First-principles data

[rev-vdW-DF2] bare Cu(111), ordered monolayer of the phosphonic acid C18H39O3P (R-PO(OH)2 → RPO3* + H2, R = octadecyl), 4.55 molecules per nm², 1 per cell (remark: this kind of calculation missed its lab check; such changes were mostly too negative): work function change upon coating = -1.16 eV